DFT results

[HSE06] MgAg5Zn2 in I4/mcm, neutral Ag-on-Mg antisite, 32-atom cell, from the pure elements (remark: doubtful: it includes the strain energy of another functional's geometry): energy of formation = 0.53 eV
[HSE06] Ti3Nb2 in I4/mmm, neutral H interstitial, 25-atom cell, Nb-rich (remark: doubtful: it includes the strain energy of another functional's geometry): energy of formation = -0.85 eV
[HSE06] Sr2CuZn2Sb3 in P63/mmc, neutral antisite copper on the zinc sublattice, 48-atom supercell, referenced to the pure elements (remark: doubtful: it includes the strain energy of another functional's geometry): energy of formation = 0.39 eV
[r2SCAN] Ru7IrSi8 in Fmmm, neutral antisite iridium on the silicon sublattice (next to 1 Ir, 7 Ru and 6 Si), 32-atom supercell, referenced to the pure elements: energy of formation = 2.72 eV
[WC] Ti3SnN in Cmcm, neutral tin vacancy defect, 30-atom supercell, referenced to the pure elements (remark: doubtful: it includes the strain energy of another functional's geometry): energy of formation = 3.12 eV
[BEEF-vdW] MoCo2Al in Fm-3m, neutral Al-on-Co antisite, 32-atom cell, from the pure elements (remark: doubtful): energy of formation = 0.66 eV
[r2SCAN] TaNb2Mo5 in I4/mmm, neutral molybdenum vacancy defect (next to 2 Mo, 4 Nb and 2 Ta), 32-atom supercell, referenced to the pure elements: energy of formation = 3.48 eV
[SOGGA] Si7CGe6 in R3, neutral fluorine interstitial, 28-atom supercell, referenced to the pure elements (remark: doubtful: it includes the strain energy of another functional's geometry): energy of formation = -1.87 eV
[r2SCAN] TaCoAl2 in P4/mmm, neutral aluminum vacancy defect, 32-atom supercell, referenced to the pure elements: energy of formation = 3.27 eV
[PBEsol] ordered AlP0.125As0.625Sb0.25 in Cm, neutral antisite arsenic on the aluminum sublattice (site 8 of 8), 48-atom supercell, referenced to the pure elements: energy of formation = 1.44 eV
[SevenNet-l3i5 (machine-learned potential)] CePtAl4Ge2 in R-3m, neutral aluminum vacancy defect (4-fold site), 32-atom supercell, referenced to the pure elements: energy of formation = 1.46 eV
[PBEsol] Ti4CrN5 in R-3m, neutral Ti vacancy (site 1 of 2), 40-atom cell, from the pure elements: energy of formation = 3.71 eV
[HSE06] ZnN2H4Te in P21, neutral hydrogen vacancy defect (site 3 of 4), 32-atom supercell, referenced to the pure elements: energy of formation = 1.82 eV
[PET-OMAD-S (machine-learned potential)] Hf3ZrTi2N6 in P1, neutral titanium vacancy defect (site 1 of 2), 36-atom supercell, referenced to the pure elements: energy of formation = 3.01 eV
[rev-vdW-DF2] HfVBr6 in P-31m, neutral native hafnium interstitial, 24-atom supercell, referenced to the pure elements: energy of formation = 1.75 eV
[rMS-RPBEl] PdAg15 in P-6m2, neutral Ag interstitial, 32-atom cell, Ag-rich (remark: doubtful: it includes the strain energy of another functional's geometry): energy of formation = 3.51 eV